First-principles data

A C atom (bonded to 3 H and N; one of 3 alike) of intact adsorbed AlH3(NMe3) on bare NiAl (110) substrate (adsorbate coverage of 1.08 per nm²) was studied in RPBE ΔSCF on r2SCAN+rVV10 geometries (remark: its lab check passed, but had no case like this; the hole is probably overscreened in this small cell; a charge-transfer final state, so the main line may lie higher), where its C 1s core-level binding energy (CLBE, Fermi-level reference, aligned to one measured peak) equals 287.12 eV. Ru(EtCp)2 adsorbed on bare amorphous InGaZnO4 (adsorbed without dissociation, 0.86/nm²) was studied in r2SCAN+rVV10 (remark: one small patch, and a learned potential made the glass; a bond of the surface opens), where its total Bader charge summed over the adsorbate atoms, net of nuclear charge equals 0.37 e and its E_vac(after adsorption) − E_vac(before adsorption) equals -1.94 eV. MoO2Cl2 adsorbed on a full inhibitor layer of ethanol (bound by EtOH + OH* → C2H5O* + H2O; 4.5 per nm²), less one molecule per cell, on monoclinic ZrO2(-111), hydroxylated (4.5 bridging OH per nm²) (simulation cell cross-section 1.33 nm²) was studied in transition-state theory on HSE06-D3(BJ)//r2SCAN+rVV10 (remark: not checked against measurements; with estimated vibrations), where its E_a(molecular desorption, 400 °C) in the Arrhenius rate law equals 2.26 eV, its log10 of the molecular desorption rate constant in s⁻¹ at 250 °C equals -3.2, its log10 of the molecular desorption rate constant in s⁻¹ at 400 °C equals 1.7 and its log10 of the molecular desorption rate constant in s⁻¹ at 550 °C equals 4.8. Within optB86b-vdW, a bilayer of PtSSe (S-Pt-Se from the bottom) on H-MoTe2 in AbA BaC stacking (registry given bottom first, anions in caps, strained to a shared lattice constant a) (remark: not checked against measurements) is found to have a theoretical band gap of 0.46 eV. Within r2SCAN with HSE06 band edges, a Pd-for-C substitution (Pd_{C}) in 3C-silicon carbide (remark: less sure for a partly filled d or f shell) is found to have a trap level E_t − E_v (+2/+1) of 1.75 eV, a trap depth E_c − E_t (+2/+1) of 0.47 eV, a trap level E_t − E_v (+1/0) of 2.11 eV and a trap depth E_c − E_t (+1/0) of 0.12 eV. A La-for-Zr substitution (La_{Zr}) in ordered Hf0.5Zr0.5O2 (Pc, #7) (polar orthorhombic phase, Hf and Zr in alternate (001) planes, charge +2, spin 3/2, about C1 symmetry, nucleus: O with 1 Hf at 2.09 Å, 1 O at 2.09 Å, 1 Zr at 2.14 Å and 1 La at 2.32 Å, 5.2 Å from the atom with the most spin) was studied in HSE06 (remark: a lower, rearranged state exists; the ground state is unsure; the defect's images may have set the spin's place), where its isotropic ¹⁷O HFCC equals -19.7 MHz, its ¹⁷O anisotropic hfi parameter (A∥ − a)/2 equals -29.0 MHz, its eQV_zz/h at the ¹⁷O nucleus equals -9.07 MHz, its EFG asymmetry (V_xx − V_yy)/V_zz equals 0.37, its Voronoi spin population of the atom equals 0.532 electrons and its s-projected spin magnetization within the atom's PAW sphere equals 0.011 electrons. Within RPBE, Cr on Si's site in MoSi2 (I4/mmm) (remark: not checked against measurements) is found to have an E_f − E_f,min for Cr sites, Mo-rich limit bounded by zero native defect formation energy of 0.00 eV, an E_f − E_f,min for Cr sites, Si-rich limit bounded by zero native defect formation energy of 6.25 eV and a defect formation energy relative to the lowest-energy Cr site, with chemical potentials halfway between their extremes of 2.24 eV. Within rev-vdW-DF2, AlCl3(a) → AlCl2(a) + Cl(a) on CoAl(110)-Al/Co (remark: it probably has a faster way to split; DFT didn't follow the whole path) is found to have a breaking Al-Cl bond distance at the TS of 2.51 Å, an imaginary frequency of the transition state (magnitude, rigid slab) of 80 1/cm, a transition-state net Bader charge of the adsorbate of -0.38 e and a ΔZPE‡ (forward) of -0.01 eV. the reaction Rh(cod)(Cp)* → Rh(cyclo[CH2CH2CHCHCH2CHCHCH])(Cp)* + H* on Rh(111) precovered with 10.2 H per nm² (1.57 nm² cell, cod: 1,5-cyclooctadiene) was studied in harmonic transition-state theory on RPBE//rev-vdW-DF2 (remark: any barrier to entering the layer is left out; may be too fast, as any rise to the separated fragments isn't counted), where its log10(reaction probability per collision from the gas) at 300 °C, site blocking by the layer ignored equals -13.3. the gas-phase reaction Ni(CO)3(NCMe) → Ni(CO)3 + MeCN (NCMe: acetonitrile) was studied in a collision-limit estimate on ωB97M-V//PBE0-D3(BJ) (remark: not checked against measurements; unsure, as CCSD(T) disagrees; at the collision or kT/h limit), where its upper bound on log10(k∞/s⁻¹) at 400 °C equals 13.1. Within r2SCAN+rVV10, the removal of one surface atom as SiCl2(g) on silicon (100) surface, initially bare with p(2×2) buckled dimers, with 10.2 × 10¹⁴ Cl atoms/cm² adsorbed (1.18 nm^2 surface supercell) (remark: not checked against measurements; a rebuilt layer, which a real surface needn't reach; an upper bound) is found to have a removal energy at the easiest site found, with any ligands taken from the surface of 1.90 eV. A pair made of a C interstitial and a C interstitial (C_{i}–C_{i}) in cubic diamond (carbon) (charge +1, spin 1/2, about C2h symmetry, nucleus: C with 4 C at 1.52 to 1.65 Å, 2.44 Å from the atom with the most spin, mean of 2 alike) was studied in DD-PBE0 on HSE06 geometries, where its isotropic ¹³C hyperfine coupling constant equals 9.24 MHz, its anisotropic ¹³C HFC A_aniso (A∥ = A_iso + 2A_aniso) equals 1.78 MHz and its Voronoi spin population of the atom equals 0.010 electrons. Within r2SCAN+rVV10//rev-vdW-DF2, cleavage of CH3NH2* into CH3* and NH2* on IrSi(011) terminated by Si (axis convention b < a < c) (remark: not checked against measurements) is found to have an energy change of the surface reaction, each species adsorbed on its own of -0.77 eV. Within r2SCAN+rVV10, wurtzite ZnO with Mg on 16.7% of the cation sites ((0001) film at 0% biaxial strain, one quasi-random Zn40Mg8O48 cell, lowest unconstrained path found for polarization reversal in 48 formula units) (remark: not checked against measurements) is found to have a ΔE_sw (switching barrier) of 64.1 meV per formula unit. the gas-phase ion-pair formation e⁻ + MoCl4(OtBu) → MoCl4⁻ + OtBu⁺ (rearranged) + e⁻ was studied in B2GP-PLYP-D3(BJ)//ωB97X-D3(BJ) (remark: not checked against measurements), where its thermochemical threshold at 0 K equals 5.98 eV. an interstitial selenium atom inside an isolated WSe2 monolayer (2H polytype) with both in-plane lattice constants expanded by 2% was studied in dielectric-dependent range-separated hybrid r2SCAN (remark: the same atoms are lower as another defect; such values missed their lab check), where its trap level E_t − E_v (+1/0) equals 0.89 eV, its trap depth E_c − E_t (+1/0) equals 1.40 eV, its ε(+1/0) vs. vacuum equals -4.96 eV, its trap level E_t − E_v (0/-1) equals 2.08 eV, its trap depth E_c − E_t (0/-1) equals 0.21 eV and its ε(0/-1) vs. vacuum equals -3.77 eV. SrNi2P2 (I4/mmm) (r2SCAN structure) was studied in HSE06, where its ⟨v_F⟩ equals 6.69 ×10⁵ m/s. Within transition-state theory with Eckart tunneling on CCSD(T)//ωB97X-D3(BJ), the gas-phase addition MoO2Cl2 + HCl → MoO(OH)Cl3 (remark: not checked against measurements; part of the path wasn't followed, so the barrier may be higher; may be far slower at low pressure; its basis overbinds saddles with such heavy atoms, so the barrier is probably too low) is found to have a log10 k at 100 °C (high-pressure limit, k in cm³ molecule⁻¹ s⁻¹) of -23.5, a log10 k at 200 °C (high-pressure limit, k in cm³ molecule⁻¹ s⁻¹) of -21.4, a log10 k at 300 °C (high-pressure limit, k in cm³ molecule⁻¹ s⁻¹) of -20.0 and a log10 k at 400 °C (high-pressure limit, k in cm³ molecule⁻¹ s⁻¹) of -18.9. Si adsorbed on free-standing single-layer 2H-WS2 was studied in dielectric-dependent range-separated hybrid r2SCAN (remark: such values missed their lab check), where its trap level E_t − E_v (+2/+1) equals 0.46 eV, its trap depth E_c − E_t (+2/+1) equals 2.47 eV, its ε(+2/+1) vs. vacuum equals -5.97 eV, its trap level E_t − E_v (+1/0) equals 1.23 eV, its trap depth E_c − E_t (+1/0) equals 1.70 eV and its ε(+1/0) vs. vacuum equals -5.20 eV. The reaction O-[C5H15N2Si]* + Ru(EtCp)2 → O-Ru(EtCp)* + [C5H15N2Si]EtCp (Ru(EtCp)2 = bis(ethylcyclopentadienyl)ruthenium) at a full inhibitor layer of tris(dimethylamino)(methyl)silane (bound by SiMe(NMe2)3 + H* → SiC5H15N2* + C2H7N; 1.4 per nm²), less one molecule per cell, on a-SiO2 (4.1 OH/nm²) (1.45 nm² supercell, gas pressure 10 Pa) was studied in transition-state theory on ωB97M-V//r2SCAN+rVV10 (remark: not checked against measurements; from a constrained structure, not a true saddle; one patch of a glass that a learned potential made; the slab has a lower form; with estimated vibrations), where its log10 of the first-order rate constant for reaction of the adsorbed species, in s⁻¹, at 250 °C equals -39.1. HfGa (Pbcm) (r2SCAN structure, axes c < b < a) was studied in LAK, where its G/A (ballistic) across (001) equals 0.338 ×10¹⁵ S/m², its G/A (ballistic) across (100) equals 0.117 ×10¹⁵ S/m², its G/A (ballistic) across (010) equals 0.261 ×10¹⁵ S/m², its G/A (ballistic) across (110) equals 0.219 ×10¹⁵ S/m², its G/A (ballistic) across (101) equals 0.307 ×10¹⁵ S/m² and its G/A (ballistic) across (011) equals 0.319 ×10¹⁵ S/m². Al,Ta-codoped polar orthorhombic ZrO2 (Pca2₁) with 12.5% Al and 12.5% Ta on the cation sites (stress-free cell, one SQS of composition Zr24Al4Ta4O64, uniform +P to -P reversal, polar ↔ spacer layers) was studied in r²SCAN (remark: the same calculation in r2SCAN+rVV10 missed its lab check; real films switch at far lower fields), where its intrinsic coercive field for forward switching, from the steepest slope of the energy path equals 3.7 MV/cm and its intrinsic coercive field for backward switching, from the steepest slope of the energy path equals 3.0 MV/cm. gaseous Mo(C2H4)(CO)3 (name: tricarbonyl(ethylene)molybdenum) was studied in r2SCAN-D4//ωB97X-D3(BJ) (remark: not checked against measurements), where its ionization energy without geometry relaxation equals 7.91 eV, its adiabatic ionization energy equals 7.75 eV, its VEA equals 1.38 eV, its electron affinity (adiabatic) equals 1.71 eV and its VDE (anion) equals 1.96 eV. Bis(ethylbenzene)molybdenum adsorbed on a full inhibitor layer of aniline (bound by aniline + OH* → C6H6N* + H2O; 4.5 per nm²), less one molecule per cell, on a-Al2O3 (7.2 OH/nm²) (simulation cell cross-section 1.11 nm²) was studied in transition-state theory on rev-vdW-DF2//r2SCAN+rVV10 (remark: not checked against measurements; one patch of a glass that a learned potential made; the slab has a lower form; with estimated vibrations), where its E_a(molecular desorption, 250 °C) in the Arrhenius rate law equals 0.67 eV, its log10 of the molecular desorption rate constant in s⁻¹ at 150 °C equals 10.5, its log10 of the molecular desorption rate constant in s⁻¹ at 250 °C equals 12.0 and its log10 of the molecular desorption rate constant in s⁻¹ at 350 °C equals 13.0. Within rev-vdW-DF2, MoCl5 adsorbed on Si-terminated Mo3Si(110) (remark: this method missed its lab check on binding energies) is found to have an adsorption free energy in the harmonic approximation at 200 °C and 10 Pa of -2.24 eV, an adsorption free energy in the harmonic approximation at 300 °C and 10 Pa of -1.95 eV and an adsorption free energy in the harmonic approximation at 400 °C and 10 Pa of -1.66 eV. A surface Mo atom (bonded to H, O and 10 Mo, and to Cl of the adsorbate; 1.1 Å below the adsorbate-free surface's top heavy atom) beside reacted HCl (split into Cl (on Mo) and H (on Mo)) on O(2×1)/Mo(110) with threefold-hollow adsorption at θ_O = 0.5 (adsorbate coverage of 0.89 per nm²) was studied in r2SCAN on r2SCAN+rVV10 geometries (remark: other products may be lower), where its Bader atomic charge q(Mo) in the electronic ground state equals 0.64 e and its Bader charge of Mo with the core hole (hole charge included) equals 0.18 e. the H-loss channel forming InH(NH2)⁻ in DEA to gaseous InH2(NH2) was studied in B2GP-PLYP-D3(BJ)//ωB97X-D3(BJ) (remark: not checked against measurements; a structure keeps a stray imaginary mode), where its thermochemical threshold at 0 K equals 1.47 eV. The reaction O-H* + ZnEt2 → O-ZnEt* + C2H6 (first ligand exchange) on hydroxylated monoclinic-phase HfO2 (001), bridging OH site density 7.6 per nm² (periodic surface cell, 1.06 nm²) was studied in r2SCAN+rVV10 (remark: not checked against measurements), where its adsorption energy before reaction (negative if bound) equals -1.18 eV, its reaction energy ΔE, separated reactants → separated products equals -2.12 eV, its E_rxn with the gaseous product still adsorbed, relative to the separated reactants equals -2.48 eV and its desorption energy of the gaseous product equals 0.36 eV. Within r2SCAN with an RPA correction, the (0001) intrinsic stacking fault with ...ABABCACA... stacking in zinc oxide (P63mc, #186) (remark: the same calculation in r2SCAN missed its lab check) is found to have a planar fault energy of 95.7 mJ/m². SF6(ads) on freestanding ML-MoS2 (adsorbed without dissociation, 0.72/nm²) was studied in rev-vdW-DF2//r2SCAN+rVV10 (remark: not checked against measurements), where its E_slab+ads − E_slab − E_ads,free equals -0.18 eV. The reaction Mo(CO)6 → Mo(CO)5* + CO at a full inhibitor layer of butylamine (bound by BuNH2 → C4H11N*; 1.7 per nm²), less one molecule per cell, on amorphous Si3N4 with surface densities of 4.3 NH2 and 4.3 NH per nm² (simulation cell cross-section 1.16 nm²) was studied in r2SCAN+rVV10 (remark: one patch of a glass that a learned potential made; the slab has a lower form), where its interatomic distance between the reacting molybdenum and nitrogen atoms at the transition state equals 2.97 Å and its interatomic distance between the reacting molybdenum and carbon atoms at the transition state equals 2.81 Å. Within optB88-vdW//rev-vdW-DF2, the bond scission of adsorbed HCHO that gives CH2* and O* on ruthenium (0001) (remark: the same calculation in rev-vdW-DF2 missed its lab check) is found to have a reaction barrier measured from the adsorbed reactant of 0.82 eV and an apparent activation energy relative to the gas-phase reactant of -0.54 eV.